crystal	case	theory	remark	result
initially bare amorphous InGaZnO$_{4}$, with O replaced by 2 F at 7.7 per nm²	recoil ejection of In from the surface, kick along the outward normal to the In atom, which has 2 In-O and 4 In-F bonds to the surface and lies 1.78 Å below the highest atom, 1.16 nm² cell at 0 K, one trajectory after a recoil of 8.822 eV, the departing fragment being the kicked atoms with any ligands that hung on them, less any that have broken away	r2SCAN molecular dynamics	may be off, as the trajectory didn't conserve energy well; a learned potential made the glass	kinetic energy of the departing fragment along the normal (at 226.31 fs) 0.52 eV; kinetic energy of the departing fragment along the normal (at 271.31 fs) 0.46 eV
monolayer of MoS2, then modified (S replaced by 2 O: 2.9 per nm²)	recoil ejection of SO from the surface, outward-normal kick to SO (2× S-O surface bonds, S at −0.87 Å relative to the highest atom), 1.40 nm² cell area, 0 K, one trajectory, 2.449 eV recoil, fragment comprising the kicked atoms and ligands that remained bound to them, less any that dissociated	r2SCAN molecular dynamics	may be off, as the trajectory didn't conserve energy well	kinetic energy of the departing fragment along the normal (at 469.8 fs) 0.15 eV; kinetic energy of the departing fragment along the normal (at 556.8 fs) 0.07 eV
fluorinated m-HfO$_{2}$($\bar{1}$11) slab with F coverage of 18.3 nm⁻²	recoil ejection of HfF from the surface, outward-normal kick to HfF (3× Hf-O, 4× Hf-F surface bonds, Hf at −1.78 Å relative to the highest atom), 1.31 nm² cell area, 0 K, one trajectory, 13.84 eV recoil, fragment comprising the kicked atoms and ligands that remained bound to them, less any that dissociated	r2SCAN molecular dynamics	-	kinetic energy of the departing fragment along the normal (at 139.85 fs) 3.14 eV; kinetic energy of the departing fragment along the normal (at 166.85 fs) 3.04 eV; kinetic energy of the departing fragment along the normal (at 196.85 fs) 3.00 eV; kinetic energy of the departing fragment along the normal (at 229.85 fs) 2.47 eV